Simulation summary

Formula & System & Theory & Remark & B–host nearest-neighbor distance [Å] & Coordination number of B \\
\hline
additional B atom in a-WN & mean over cells, at the highest saddle of the easiest endless path & r²SCAN & a learned potential made the glass & 1.46 & 5 \\